Cu in Fm-3m, solute Mn on the (100) surface, unreconstructed, with the step along [011], on the vicinal (9 -1 1) surface with terraces 11.4 Å wide, one Mn per 7.6 Å of step, with Mn in place of a step-edge Cu atom / RPBE on rescaled PBEsol geometries / magnetic moment on the Mn atom: 4.1 μ_B